formula, symmetry, case, method, result
4H-zinc sulfide, P63mc, "+2.4% [11-20] uniaxial strain, lateral dimensions fixed", DFT (LDA), E_strain 4.389 meV per atom; applied uniaxial stress (σ > 0 for tension) 3.032 GPa
Ba3MoO6, C2/m, (001)-plane biaxial strain: +0.75%, DFT-PBEsol, E_strain 0.595 meV per atom; average in-plane stress (σxx + σyy)/2 (tensile > 0) 0.771 GPa
Rb2GeF4Br2, I4/mmm, "+2.25% biaxial strain in the (100) plane, other dimensions held", DFT-r2SCAN, E_strain 2.849 meV per atom; average in-plane stress (σxx + σyy)/2 (tensile > 0) 0.754 GPa
Pb2CdSn2S5, R-3m, -1.5% biaxial strain in the (0001) plane, PET-MAD-S 1.6 (machine-learned potential), E_strain 2.776 meV per atom; average in-plane stress (σxx + σyy)/2 (tensile > 0) -1.212 GPa